| Crystal | Space group | Case | Theory | Remark | Result | measured |
|---|---|---|---|---|---|---|
| hexagonal Tb2CTe | P63/mmc, no. 194 | - | r²SCAN | - | free path beyond which half of the heat is carried at 300 K by the Boltzmann equation in r2SCAN 14.6 nm; share of the heat-carrying phonons' scattering that is by four-phonon collisions at 300 K by the Boltzmann equation in r2SCAN 12.0 % | - |
| cubic MgTi4O8 | F-43m, no. 216 | - | r²SCAN | - | energy of formation -3.18 eV per atom | - |
| monoclinic SnGe2O6 | C2/c, no. 15 | - | r²SCAN | - | volume 13.3 Å³ per atom | - |
| tetragonal ordered LiSn0.5Si0.5S2 | I-42m, no. 121 | - | HSE06 | - | calculated least direct gap 2.58 eV; calculated band gap with spin-orbit coupling 2.35 eV | - |
| Ca3Rh2Bi3 | Cmcm | - | r²SCAN | - | volume 25.5 Å³ per atom | - |
| half-Heusler ZrCoBi | - | - | G0W0 from r²SCAN | - | calculated least direct gap by G0W0, before the exciton 1.73 eV | - |
| Sn5Te6 | R-3m | - | r²SCAN+rVV10 | - | shear modulus 13 GPa; Young's modulus 34 GPa | - |
| (CH3NH3)2CdI4 | Cmce | - | HSE06+D3 | - | net moment 0.00 μB per atom | - |
| hexagonal Ta2BS | P63/mmc, no. 194 | - | r²SCAN | - | width of the hyperbolic range of photon energy 0.00 eV; chroma C* 8; lightness L* 72.7; redness a* 5; yellowness b* 6; least plasma energy over polarisations 4.27 eV | - |
| orthorhombic TiGeO4 | Cmmm, no. 65 | - | r²SCAN | - | density 5.17 g/cm³; energy above competing phases 15 meV/atom; cohesive energy 5.88 eV/atom | - |
| hexagonal BaRh3Ga2(11-21) surface | P6/mmm, no. 191 | - | r²SCAN | - | work function 3.62 eV | - |
| Mg2CoV2O8 | Cmce | - | r²SCAN+U, at 300 K with vibrations | - | volume at 300 K with vibrations by r2SCAN+U 11.15 Å³ per atom | - |
| monoclinic Cd2ZnTe3 | Cc, no. 9 | - | r²SCAN | - | density 5.67 g/cm³; energy above competing phases 5 meV/atom; cohesive energy 2.30 eV/atom | - |
| tetragonal ordered Mg0.5Hg0.25Zn0.25Se | I-42m, no. 121 | - | HSE06 | - | calculated least direct gap 2.09 eV; density 5.00 g/cm³; energy above competing phases 11 meV/atom | - |
| orthorhombic NbV2P | Cmcm, no. 63 | - | r²SCAN | - | energy of formation -0.79 eV per atom | - |
| monoclinic Ca2TaMoO6 | P21/m, no. 11 | start: r²SCAN | spin-polarised G0W0 from r²SCAN (with r²SCAN+U's spin-orbit coupling added) | - | band gap by G0W0 from r2SCAN with spin-orbit coupling 1.87 eV; splitting of the conduction edge between the spins by G0W0 from r2SCAN with spin-orbit coupling 0.00 eV; margin from the conduction edge up to the lowest empty d level by G0W0 from r2SCAN with spin-orbit coupling 0.00 eV | - |
| YAP (YAlO3) | - | - | r²SCAN | - | energy of formation -3.65 eV per atom | formation enthalpy -1813.4 kJ/mol, or -3.7589 eV/atom (perovskite, 298 K) |
| orthorhombic SrCd3O4 | Imm2, no. 44 | - | r²SCAN | - | shear modulus 25 GPa; Young's modulus 69 GPa | - |
| Pd5Si | C2/m | - | r²SCAN | - | bulk modulus 176 GPa | - |
| antiperovskite Ca3SnO(100) surface | Pm-3m, no. 221 | - | r²SCAN | may be polar | surface energy 1.08 J/m² | - |
| rhombohedral Pd3C(11-23) surface | R-3c, no. 167 | - | r²SCAN | - | work function 5.00 eV | - |
| tetragonal Mg7Au2In | P4/mmm, no. 123 | - | r²SCAN+rVV10 | - | shear modulus 17 GPa; Young's modulus 46 GPa | - |
| RbPbAsO4 | Pnma | - | HSE06 | - | calculated least direct gap 4.93 eV | - |
| tetragonal ordered ZnTe0.5S0.5 | I-42d, no. 122 | temperature: 300, bands: hse06, carriers: electrons, doping: 19 | AMSET without the carriers' screening of phonons (r²SCAN's bands fitted to HSE06's, with spin-orbit coupling) | - | mobility of electrons at 300 K by AMSET 433 cm²/(V s); mobility of electrons at 300 K by AMSET along the second-best axis 416 cm²/(V s); share of polar phonons in the pure crystal's scattering of electrons at 300 K 97 %; rate at which polar phonons scatter electrons in the pure crystal at 300 K 24.9 per ps; mobility with 10¹⁹ electrons per cm³ at 300 K by AMSET 197 cm²/(V s); conductivity with 10¹⁹ electrons per cm³ at 300 K by AMSET 315 S/cm | - |